Computed values

formula	symmetry	system	theory	remark	result
WInO<sub>4</sub>	Cmmm, No. 65	uniaxial [010] strain of -1%	HSE06	doubtful: the k-mesh, or the interpolation on it, may be too coarse	density of states within about 0.2 eV of the Fermi level 0.059 states/eV per atom
ordered Cd<sub>0.25</sub>Hg<sub>0.25</sub>Zn<sub>0.5</sub>S	P1, No. 1	-	r2SCAN	-	computed band gap 1.37 eV
Ti<sub>2</sub>Cu<sub>3</sub>	I4/mmm, No. 139	[001]–[100] shear strain: +0.75%	r2SCAN	-	net magnetic moment 0.28 μB/atom
Ag<sub>2</sub>Co<sub>2</sub>PtAl<sub>5</sub>	C2/m, No. 12	-	PBEsol	-	density of states within about 0.2 eV of the Fermi level 0.441 states/eV per atom
SrCuSF	P4/nmm, No. 129	uniaxial [001] strain of -2.4%	M08-SO	-	onset of strong absorption (10 per μm) 6.010 eV; reflectance at 589 nm 11.10 %; refractive index at 589 nm 1.999; extinction coefficient at 589 nm 0.000; refractive index at 193 nm 2.606; extinction coefficient at 193 nm 0.292
RuPtCuAl<sub>6</sub>	P4mm, No. 99	-	HSE12s	-	computed band gap 0.00 eV
MnNiGa2	P4/mmm	-	PBEsol	-	lowest optical phonon at the zone centre (negative if imaginary) 142.5 cm⁻¹
Sc<sub>5</sub>Ag<sub>4</sub>Al	P4/mmm, No. 123	(100) plane strained biaxially by +0.75%	LDA	-	computed band gap 0.00 eV